{"formula": "substitution of Si by Mn at the coherent interface formed by C54 TiSi2(001) and the O-terminated (0001) surface of α-quartz SiO2", "case": "a single solute atom per 0.59 nm², 1:1 in-plane cell ratio, misoriented by 0.1°, SiO2 strained -2.9%/-3.4%, shortest axis taken as a and longest as c", "xc": "RPBE", "remark": "the same calculation in r2SCAN missed its lab check; an idealized interface, with no sites tried inside the SiO2; may depend strongly on the coverage; the conductor would break within itself first; the fracture surfaces are metastable; the bare oxygen-rich face may have a lower form", "change in Griffith work of interfacial separation per solute atom (Rice-Wang, negative if embrittling), solute on the TiSi2 fracture surface [eV]": -0.14}
{"formula": "pyridine adsorbed on AlN(10-10), with one NH2 on each top Al and one H on each top N", "case": "coverage 1.08 per nm², intact", "xc": "ωB97M-V//r2SCAN+rVV10", "remark": "not checked against measurements", "E_ads (negative for stable adsorption) [eV]": -0.49}
{"formula": "Mo((CH3)3CN)2(N(CH3)2)2* dissociating to Mo((CH3)3CN)2(CH3NCH2)(N(CH3)2)* + H* on Mo(321) with θ(B) = 16.2 nm⁻²", "case": "surface cell area 1.67 nm²", "xc": "optB88-vdW//rev-vdW-DF2", "remark": "the same calculation in rev-vdW-DF2 missed its lab check on clean surfaces' barriers; the barrier may be far too high, as the path may not begin at the reactant's lowest pose; only an estimate, as no saddle converged", "saddle-point energy with respect to the gaseous reactant [eV]": -2.65}
{"formula": "amorphous Ga-Zn-O with Ga:Zn = 5:1", "case": "O atom (neighbours Ga at 1.91 Å (which has 5 O), Zn at 1.92 Å (5 O), Ga at 2.07 Å (5 O), Zn at 2.13 Å (5 O); 3.68 Å from the defect) at an O vacancy (charge 0; the missing O was bonded to 3 Ga; nearest metals Ga at 1.6 Å, Ga at 1.7 Å, Ga at 2.1 Å, Zn at 2.8 Å and Ga at 3.0 Å)", "xc": "r2SCAN with half a core hole", "remark": "such values missed their lab check; a learned potential made the glass", "chemical shift of the O K absorption edge onset vs. the same atom with the defect absent [eV]": -0.28, "change in oxygen K-edge X-ray absorption centroid energy from that of the same atom without the defect [eV]": 0.38}
{"formula": "third transition state in the aqueous cleavage of the Hf-O bond of Hf(OSiH3)2(OH)-OSiH3 (a cluster model of a silicate of Hf) by F⁻", "case": "3 further explicit waters, etchant at 1 mol/L, a path on which the metal first binds the new group; at this point: Hf-O breaks", "xc": "B3LYP-D4/C-PCM", "distance between the central Hf and the leaving O [Å]": 3.273, "magnitude of the imaginary wavenumber [cm-1]": 59}
{"formula": "sinoite (Si2N2O)", "case": "phosphorus dopant on a silicon site next to a phosphorus dopant on a silicon site, charge -1, spin 1/2, about C1 symmetry, nucleus: Si with 1 O at 1.63 Å and 3 N at 1.71 to 1.74 Å, 2.98 Å from the atom with the most spin", "xc": "HSE06", "remark": "this charge is never the stable one", "site spin magnetisation (Voronoi-cell integration) [electrons]": 0.013, "s-projected spin magnetization within the atom's PAW sphere [electrons]": 0.006, "l = 1 component of the spin population in the atom's PAW sphere [electrons]": 0.006, "d-projected spin magnetization within the atom's PAW sphere [electrons]": 0.001}
{"formula": "gas-phase dissociative electron attachment e⁻ + Ru(CO)2(tBu-dad) → Ru(CO)(tBu-dad)⁻ + CO", "case": "tBu-dad: 1,4-di-tert-butyl-1,4-diazabutadiene", "xc": "PBE0-D3(BJ)//ωB97X-D3(BJ)", "remark": "not checked against measurements; a ground state's spin is unsure", "thermochemical onset at 0 K [eV]": 1.18}
{"formula": "the aqueous cleavage of the Si-N bond of SiF3-NHSi(OH)3 (a cluster model of silicon nitride) by F⁻", "case": "3 further explicit waters, etchant at 1 mol/L, associative path", "xc": "ωB97M-V/SMD//B3LYP-D4", "remark": "this method missed its lab check", "electronic energy of the reactant complex relative to the isolated reactants [kJ mol⁻¹]": -62.6, "electronic energy of transition state 1 (silicon–fluorine bond formation) referenced to the infinitely separated reactants [kJ mol⁻¹]": -56.6, "electronic energy of INT1 (adduct) relative to the isolated reactants [kJ mol⁻¹]": -120.9, "second-transition-state electronic energy ΔE measured from the isolated reactants (Si–O bond making) [kJ mol⁻¹]": -87.0, "INT2 (adduct) electronic energy relative to infinitely separated reactants [kJ mol⁻¹]": -93.2, "E_rel of TS3 (2 H transfers, electronic energy, zero at isolated reactants) [kJ mol⁻¹]": -72.8}
{"formula": "amorphous Ga-Zn-O with Ga:Zn = 2:1", "case": "O atom (bonded to 2 Ga and 2 Zn; 2.80 Å from the defect) at an O vacancy (charge 0; the missing O was bonded to 2 Ga and 1 Zn; nearest metals Ga at 1.4 Å, Ga at 1.5 Å, Zn at 2.1 Å, Zn at 3.1 Å and Ga at 3.1 Å)", "xc": "LAK on r2SCAN geometries", "remark": "such values missed their lab check; a learned potential made the glass; the sign means little, as η is near 1", "nuclear quadrupole coupling constant C_Q of ¹⁷O [MHz]": 3.46}
{"formula": "amorphous indium gallium zinc oxide with an atomic ratio of In:Ga:Zn = 2:1:2", "case": "O atom (bonded to 1 In and 2 Ga; 3.85 Å from the defect) at interstitial H (charge +1; as a hydroxyl; nearest metals Zn at 2.4 Å, In at 2.7 Å, In at 2.7 Å, In at 2.8 Å and Zn at 2.9 Å)", "xc": "r2SCAN", "remark": "such values missed their lab check; a learned potential made the glass; the sign means little, as η is near 1", "nuclear quadrupole coupling constant C_Q of ¹⁷O [MHz]": 4.23, "EFG asymmetry parameter η": 0.94}
{"formula": "an extra C atom in amorphous TiN", "case": "in one cell, at the most stable site, with nearby atoms Ti 2.10, Ti 2.12, Ti 2.13, Ti 2.15, Ti 2.20, Ti 2.28 Å away, without zero-point energy", "xc": "r2SCAN", "remark": "not checked against measurements; a site's energy may be too low, if the glass itself settled; a most stable site has a host atom moved to another place, and a lower one may have been missed; a learned potential made the glass", "E_sol per atom at the most stable site, diamond reference [eV]": -0.77}
{"formula": "GaAs", "case": "silicon dopant on an arsenic site next to the arsenic vacancy, charge -1, spin 1/2, about C1 symmetry, nucleus: Ga with 3 As at 2.50 to 2.62 Å and 1 Ga at 2.90 Å, 3.58 Å from the atom with the most spin", "xc": "r2SCAN on HSE06 geometries", "remark": "this charge is never the stable one; rough, as it's sensitive to the k-mesh; the isotropic part lacks core polarization; in a test radical the isotropic part was over 25% off the all-electron value", "isotropic hyperfine parameter a(⁶⁹Ga) [MHz]": 236, "⁶⁹Ga anisotropic hyperfine parameter b (A∥ = a + 2b) [MHz]": 9.12}